DFT results

crystal & space group & system & theory & remark & result \\
\hline
Nb$_{3}$MoS$_{4}$Se$_{4}$ & Pm, no. 6 & - & r2SCAN+rVV10 & doubtful: it includes the strain energy of another functional's geometry & heat of formation -1.0 eV/atom \\
WCdSr$_2$O$_6$ & Imm2 & - & LAK & doubtful & hole conductivity effective mass (directional harmonic mean) 0.672 m₀ \\
Gd2 Ge1 Si1 & #38 & +1.6% (001) biaxial strain & DFT-PBEsol & - & density of electronic states g(E) within roughly 0.2 eV on either side of the Fermi level 0.728 states/eV per atom; average v$_{F}$ 3.158 10⁵ m/s; spin polarisation near the Fermi level -26.15 %; maximum local spin moment 6.868 Bohr magnetons; strain energy per atom 6.358 meV atom⁻¹; average in-plane stress (σ$_{xx}$ + σ$_{yy}$)/2 (tensile > 0) 2.970 GPa \\
ordered Ge$_{0.5}$Si$_{2.5}$N$_{4}$ & R$\bar{3}$m, no. 166 & - & GFN1-xTB (tight binding) & - & V/N 9 Å^3/atom \\
Bi$_{2}$O$_{2}$Se & I4/mmm, no. 139 & -3% uniaxial strain along [001] & DFT-PBEsol & - & average strain perpendicular to the loading direction 0.647 % \\
Ba$_{2}$PbHf$_{3}$O$_{9}$ & P4/mmm, no. 123 & - & HSE06@PBE & - & theoretical minimum direct band gap 4.818 eV \\
Ba$_{3}$B$_{2}$N$_{4}$ & P2$_{1}$2$_{1}$2$_{1}$, no. 19 & - & DFT-PBE & doubtful: it includes the strain energy of another functional's geometry & heat of formation -1.0 eV/atom \\
InCu$_{7}$O$_{4}$ & P2/m, no. 10 & - & DFT-PBE & doubtful: the gap is so narrow that the bands may be inverted & conduction-band effective mass 0.20 m₀ \\